DFT results

| formula | case | method | remark | bond length Fe-O [Å] | shortest bond length Fe-O (to the surface) [Å] | longest bond length Fe-O (to the surface) [Å] | height above the adsorbate-free surface's top heavy atom [Å] |
|---|---|---|---|---|---|---|---|
| α-cristobalite SiO2(101) with 4.9 single silanols per nm² | Fe atom (in FeHO; bonded to O, and to 2 O of the surface) of the adsorbed product of the step O-Fe(C5H5)* + H2O → O-Fe(OH)* + CpH (earlier: FeCp2 binds at O-H and loses Cp as CpH), coverage 0.61 per nm² | r2SCAN+rVV10 | the product may have lower forms | 1.83 | 1.83 | 2.21 | 0.4 |